First-principles data

* Al3B2As5 [Imm2, No. 44], biaxially strained by -1.5% in the (100) plane: PET-MAD-S 1.6+D3(BJ) (machine-learned potential) atomic volume 18.3 Å³/atom